Computed values

Formula, Space group, Method, Result
Pd1 Te2 Zr6, "P-62m, No. 189", r²SCAN, ratio of absorption cross-section to particle volume for a small sphere suspended in water at wavelengths of 400 to 700 nm 15 μm²/μm³; ratio of absorption cross-section to particle volume for a small sphere suspended in water at wavelengths of 700 to 1350 nm 4.4 μm²/μm³
C16H16BrNO2, P-1, r²SCAN+rVV10, average net Bader charge per C atom 0.18 e; average net Bader charge per H atom 0.04 e; average net Bader charge per O atom -1.12 e; average net Bader charge per N atom -1.09 e; average net Bader charge per Br atom -0.21 e
Cs5Nb2S4Br9, Immm, r²SCAN+rVV10, bulk modulus B_0 16 GPa
As1 K1 Na2 O4, "I-42m, No. 121", r²SCAN shifted to the HSE06 gap, refractive index at 589 nm (E ⊥ c) 1.59; refractive index for 589 nm light polarised parallel to the c-axis 1.60
Ag1 Al1 S1 Te1, "I212121, No. 24", r²SCAN+rVV10 shifted to the HSE06 gap, calculated absorption onset relative to the band gap 0.47 eV; threshold energy for direct absorption of 10 per micrometer 3.50 eV; direct-transition absorption coefficient α(589 nm) 0.00 per μm; photovoltaic efficiency limit of a 0.5 μm film from direct optical transitions 11.9 %
Cl4 K1 Rb1 Sr1, "I4mm, No. 107", r²SCAN+rVV10 shifted to the HSE06 gap, long-wavelength refractive index 1.54; optical permittivity ε_opt 2.38; 589 nm refractive index 1.56; long-wavelength birefringence 0.007; optical anisotropy Δn (589 nm) 0.007; Abbe number V_d 46
GdCoSi2, Cmcm, r²SCAN, abs(C_Q) for Co 6.00 MHz; position of the highest-frequency peak in the cobalt NQR spectrum 1.27 MHz
S2 Si1, "C2, No. 5", r²SCAN+rVV10 shifted to the HSE06 gap, long-wavelength refractive index 2.13; optical permittivity ε_opt 4.54; 589 nm refractive index 2.21; long-wavelength birefringence 0.087; optical anisotropy Δn (589 nm) 0.102; Abbe number V_d 21
Cl8 Na2 Pu1 Tl1, "P2/m, No. 10", r²SCAN+U, average net Bader charge per Na atom 0.89 e; average net Bader charge per Tl atom 1.42 e; average net Bader charge per Pu atom 2.09 e; average net Bader charge per Cl atom -0.66 e
La3Ag2Zn3, Cmcm, r²SCAN, "L* value 83; a* value 1; CIE b* 6; CIE 1976 a,b chroma 6"
Sr2Pd12P7, P-3, r²SCAN, hyperbolic bandwidth 0.00 eV; average interband contribution to Im(ε) in the 800–2500 nm range 37
Cr2 Ni1 O8 Rb1, "P-3, No. 147", r²SCAN+U, O 2p PDOS per atom integrated over occupied states 4.7; normalized first moment of the occupied O 2p projected density of states about the VBM -2.41 eV
Cu12Ga3Al, P4/mmm, r²SCAN, average net Bader charge per Cu atom -0.19 e; average net Bader charge per Ga atom 0.24 e; average net Bader charge per Al atom 1.62 e
As1 In2 Li1 Se2, "I-4m2, No. 119", r²SCAN+rVV10, selenium electric field gradient (V_zz) -24.6 ×10²¹ V/m²; Se-site field-gradient asymmetry parameter 0.72
Li2 Mn3 O8 Sb1, "P-1, No. 2", r²SCAN+U, total magnetic moment per atom 0.29 μ_B/atom
Au1 H2 K3, "P21/m, No. 11", HSE, calculated E_g 2.92 eV